Simulation summary

Compound	Symmetry	System	Method	RPA energy of CO bound to a single surface atom minus that at its lowest-energy other site [eV]
(001) orthorhombic Rh2In3Sb surface	Fmm2	sites: 2	the study of adsorption in the RPA (on RPBE's orbitals and structures)	-0.19
Mg5Rh2Pd	Immm	(001) surface, sites: 2	the study of adsorption in the RPA (on RPBE's orbitals and structures)	0.09
(111) tetragonal ordered Hf0.5Ti0.5Fe surface	P4/mmm	sites: 2	the study of adsorption in the RPA (on RPBE's orbitals and structures)	0.39
(0001) hexagonal V3Ga2C2 surface	P63/mmc	sites: 2	the study of adsorption in the RPA (on RPBE's orbitals and structures)	0.11